[PET-MAD, by heating in classical dynamics] Na2Ca(CO3)2 (space group P1), temperature: 800: transition temperature Ttr for the first symmetry change of the mean structure (uMLIP molecular dynamics) = 125 K